Simulation summary

r2SCAN+rVV10 gives Ca$_4$SbAsO (space group I4mm) a static dielectric constant of 18.

r2SCAN+rVV10 predicts that Rb$_6$AlSb$_3$ (space group P2$_1$/m) has a static dielectric constant of 11.

r2SCAN+rVV10 gives AsSeI (space group P3m1) a static dielectric constant of 66.

r2SCAN+rVV10 gives TlLaHf$_2$S$_6$ (space group Pmc2$_1$) a static dielectric constant of 35.

r2SCAN+rVV10 gives TlNO$_3$ (space group Pnma) a static dielectric constant of 12.

r2SCAN+rVV10 gives AlSCl (space group P3m1) a static dielectric constant of 6.

r2SCAN+rVV10 gives C-type AlP$_3$O$_9$ a static dielectric constant of 6.

DFT (r2SCAN) gives BaTiO$_3$ (space group P4$_1$) a static dielectric constant of 46. Measurements on BaTiO3 (P4mm) find a static permittivity of 1700 (ceramic, 298 K).